Computed values

Compound  Symmetry  System  Method  Result
tetragonal ordered Ge₀.₂Si₀.₈C  No. 82  uniaxial ε_[110] = -3%, ε⊥ = 0  PET-MAD-S 1.6+D3(BJ) (machine-learned potential)  strain-induced change in total energy 13.23 meV/atom; σ (uniaxial, tension positive) -13.77 GPa
orthorhombic CoAs  No. 62  under biaxial strain of +3% in the (001) plane, other dimensions fixed  SevenNet-l3i5 (machine-learned potential)  strain-induced change in total energy 24.72 meV/atom; direction-averaged in-plane stress σip (positive for tension) 9.218 GPa
willemite-II Si₃N₄  -  uniaxial ε_[111] = +2.4%, ε⊥ = 0  GFN1-xTB (tight binding)  strain-induced change in total energy 7.076 meV/atom; σ (uniaxial, tension positive) 8.910 GPa
monoclinic Ge₂BiSbTe₅  No. 8  biaxial ε∥ = -2.25%, (001) plane  PBEsol  strain-induced change in total energy 10.68 meV/atom; direction-averaged in-plane stress σip (positive for tension) -2.524 GPa
tetragonal Ba₂ZrSnO₆  No. 123  biaxial ε∥ = +1.2%, (001) plane  rigid-ion Morse (force field)  strain-induced change in total energy 4.456 meV/atom; direction-averaged in-plane stress σip (positive for tension) 4.018 GPa
half-Heusler TiPtGe  -  biaxial ε∥ = -0.5%, (111) plane  PBEsol  strain-induced change in total energy 0.828 meV/atom; direction-averaged in-plane stress σip (positive for tension) -1.544 GPa
tetragonal Cu₂ZnGeTe₄  No. 121  under uniaxial strain of +3% in the [001] direction  r²SCAN  strain-induced change in total energy 3.634 meV/atom; σ (uniaxial, tension positive) 1.434 GPa
Ni3In2Sb2  C2/m  +4.5% shear strain between [100] and [010]  PET-OMAD-S (machine-learned potential)  strain-induced change in total energy 3.850 meV/atom; shear component of the stress tensor 1.567 GPa
trigonal ordered Ga₀.₇₅Al₀.₂₅As  No. 156  under uniaxial strain of +3.6% in the [0001] direction  r²SCAN  strain-induced change in total energy 13.34 meV/atom; σ (uniaxial, tension positive) 5.193 GPa
rhombohedral NiCu₅Al₂  No. 166  under biaxial strain of -3% in the (11-20) plane, other dimensions fixed  EAM (force field)  strain-induced change in total energy 20.23 meV/atom; direction-averaged in-plane stress σip (positive for tension) -8.505 GPa
monoclinic BiSb₅Te₉  No. 8  biaxial ε∥ = -2.4%, (001) plane  PBE+D3(BJ)  strain-induced change in total energy 8.218 meV/atom; direction-averaged in-plane stress σip (positive for tension) -1.730 GPa
MoSnSi  P3212  -1% biaxial strain in the (0001) plane  PBEsol  strain-induced change in total energy 3.257 meV/atom; direction-averaged in-plane stress σip (positive for tension) -3.297 GPa